First-principles data

Compound, System, Functional, Remark, A_iso(²⁹Si) [MHz], ²⁹Si dipolar hyperfine coupling T (A∥ = a_iso + 2T) [MHz]
4H-silicon carbide, "Re replacing Si, 4H polytype, charge +2, spin 1/2, on the quasi-cubic site of Si, about C1 symmetry, nucleus: Si with 4 C at 1.86 to 1.92 Å, 3.11 Å from the atom with the most spin, mean of 3 alike", PBEsol on HSE06 geometries, the isotropic part lacks core polarization, -55.5, -4.46